{"formula": "RuZnP", "sg": "P4/nmm, #129", "xc": "DFT-r2SCAN", "ΔH_f [eV atom⁻¹]": -0.41}
{"formula": "Mg2Cr4SeS7", "sg": "R3m", "xc": "DFT-r2SCAN", "crystallographic density D_x [g/cm³]": 3.46, "E_hull (compound itself excluded from the hull) [meV atom⁻¹]": 4, "cohesive energy [eV atom⁻¹]": 4.12}